DFT results

zinc-blende InP [F-43m], C on P's site next to Se on P's site, charge 0
functional: DFT (r2SCAN)
Bader charge of In (one atom 1.4 Å from the defect's centre): 0.91 e
Bader charge of In (mean over 2 atoms 3.0 Å from the defect's centre): 0.90 e
Bader charge of In (mean over 2 atoms 3.4 Å from the defect's centre): 0.85 e
Bader charge of P (mean over 2 atoms 3.6 Å from the defect's centre): -0.83 e
Bader charge of In (one atom 4.1 Å from the defect's centre): 0.89 e
Bader charge of In (one atom 4.6 Å from the defect's centre): 0.85 e

Ru [#194], cleavage fracture on a (0001) plane decorated with In_Ru substitutional defects, 3.95 In atoms/nm² (1 per 4 primitive surface cells), charge-neutral supercell, cleaved between atomic layers 2.13 Å apart, In on the relaxed cleavage surface
functional: DFT (r2SCAN)
remark: r2SCAN probably overstates the clean faces' magnetism
Bader charge of In: 0.43 e
shortest In-Ru distance: 2.794 Å
height of In above the outermost host atom: 0.70 Å

interstitial In in amorphous WO₃, defect charge +3, ensemble average over cells
functional: DFT (r2SCAN)
remark: a learned potential made the glass
Bader charge of In (at the transition state of migration): 2.02 e
net spin moment (at the transition state of migration): 0.0 μB
distance from In to its nearest atom (at the transition state of migration): 1.98 Å
strain energy of the glass (at the transition state of migration): 4.05 eV

adsorbate-free Cu (111) facet, In atom (bonded to 3 C, and to 3 Cu of the surface) of intact adsorbed InCp, at a coverage of 1.14/nm²
functional: r2SCAN on r2SCAN+rVV10 geometries
Bader charge of In (ground state): 0.74 e
Bader charge of In (with the core hole, counting its charge): 0.83 e
adsorbate's gain of Bader electrons with the core hole (which overstates the charge transfer): 0.85